First-principles data

PBEsol predicts that TiIrMgAl (F-43m) has an E_form of -0.64 eV/atom. MACE-MPA-0 (machine-learned potential) gives Ti2CuNi3Al2 (P-4m2) a Hill-averaged shear modulus GH of 56.31 GPa, a Young's modulus (Voigt–Reuss–Hill average) of 150.2 GPa, an elastic stiffness constant C11 of 254.4 GPa, an elastic stiffness constant C12 of 64.96 GPa, an elastic stiffness constant C13 of 132.0 GPa and an elastic stiffness constant C33 of 186.1 GPa. When ZnMoO4 (P-1) is measured, the formation enthalpy is -1139.7 kJ/mol. OFR2 gives ZnMoO4 (P2/c) an E_form of -1.89 eV/atom. vdW-DF-cx gives Ag3TlTiS4 (P-43m) an E_form of -0.58 eV/atom. SevenNet-0 (machine-learned potential) gives Fe3Ni4Ga (P4/mmm) a volume of 11.6 A^3/atom. rVV10 predicts that Zr2Se3Te (P3m1) has an electronic DOS in a window of about ±0.2 eV centered on the Fermi energy of 0.220 states/eV per atom, a Hill-averaged shear modulus GH of 20.40 GPa, a Young's modulus (Voigt–Reuss–Hill average) of 50.77 GPa, an elastic stiffness constant C11 of 89.91 GPa, an elastic stiffness constant C12 of 20.54 GPa and an elastic stiffness constant C13 of 13.06 GPa. PBEsol predicts that BaSrBiAsO6 (R3) has a volume of 14.0 A^3/atom. r2SCAN gives Cs2KInBr3Cl (Pm) an effective mass of electrons of 0.62 m₀. HSE06 gives CdSbP (C2) (uniaxial strain ε = +1% along [100]) an a of 4.819 Å, a b of 11.54 Å, a c-axis lattice parameter of 6.259 Å, a density of 5.431 g/cm³, an average distance from each atom to its closest neighbor of 2.467 Å and a minimum distance from Cd to its nearest neighbors of 2.662 Å. HISS gives MgCu2GeSe4 (I-42m) a computed VBM–CBM gap of 1.86 eV. GW (G₀W₀@PBE) predicts that Ba2Sr2O3 (Cmm2) has a computed VBM–CBM gap of 0.57 eV. SevenNet-0 (machine-learned potential) gives HfV3O8 (Immm) a highest phonon frequency at q = 0 for the cell used in the calculation of 713.7 1/cm. r2SCAN gives Sc2TeSe (P-6m2) (uniaxial strain ε = +4.5% along [0001]) an a of 3.886 Å, a c-axis lattice parameter of 7.124 Å, a density of 5.286 g/cm³, an average distance from each atom to its closest neighbor of 2.828 Å, a minimum distance from Se to its nearest neighbors of 2.790 Å and a longest Se bond length in the first coordination shell of 2.790 Å. PBEsol predicts that double perovskite NaLa2TaO6 ([010], [100] shear strain component = +0.75%) (remark: without LO-TO splitting) has an ω_max(Γ) of 725 1/cm. SevenNet-0 (machine-learned potential) gives RbNaZn2P2 (P-3m1) a Hill-averaged shear modulus GH of 17.90 GPa, a Young's modulus (Voigt–Reuss–Hill average) of 46.18 GPa, an elastic stiffness constant C11 of 84.49 GPa, an elastic stiffness constant C12 of 38.56 GPa, an elastic stiffness constant C13 of 14.62 GPa and an elastic stiffness constant C33 of 47.96 GPa. HSE06 predicts that SnCGeSi5 (Pmm2) ([001], [010] shear strain component = +4.5%) (remark: without LO-TO splitting) has an ω_max(Γ) of 696 1/cm.